Computed values

Calculations on Pd2Al3 (P-3m1) (0.2 at.% excess Pd) with RPBE + dilute-defect thermodynamics (remark: the same calculation in r2SCAN missed its lab check on diffusion in compounds; a lower path may exist) yield an Arrhenius activation energy of D$_{⊥c}$ for the Al antisite-vacancy pair at 300 °C, including defect formation and migration of 4.21 eV, an Arrhenius activation energy of D$_{⊥c}$ for the Pd antisite-vacancy pair at 300 °C, including defect formation and migration of 3.47 eV and an effective E$_{a}$ of diffusion by the divacancy mechanism at 300 °C, basal plane, sum of formation and migration energies of 3.61 eV.

With PBEsol + dilute-defect thermodynamics, we obtain for Re$_{2}$Al (#139) (0.2 at.% excess Re) (remark: the same calculation in r2SCAN missed its lab check on diffusion in compounds; a lower path may exist) an apparent c-axis diffusion activation energy at 300 °C, Al antisite–vacancy complex mechanism, formation plus migration of 9.35 eV, an effective activation energy for divacancy-mediated diffusion along the c axis at 300 °C (formation + migration) of 9.64 eV, a c-axis effective activation energy for diffusion mediated by Al interstitials at 300 °C, E$_{f}$ + E$_{m}$ of 9.51 eV and a c-axis effective activation energy for diffusion mediated by Re interstitials at 300 °C, E$_{f}$ + E$_{m}$ of 8.50 eV.